Computed values

formula & case & functional & remark & mean nearest-neighbor distance of In [Å] & shortest nearest-neighbor distance of In [Å] & longest nearest-neighbor distance of In [Å] & displacement of In from the lattice site [Å] & mean nearest-neighbor distance of the replaced atom in the undoped host [Å] \\
\hline
In_Ga-doped α-Ga$_{2}$O$_{3}$ (R-3c) at 6.25% Ga-site occupancy (2.6×10^21 cm^-3) & periodic array of neutral dopants, at the undoped r2SCAN lattice, site symmetry 3 & r2SCAN & not checked against measurements & 2.121 & 2.046 & 2.197 & 0.08 & 1.999 \\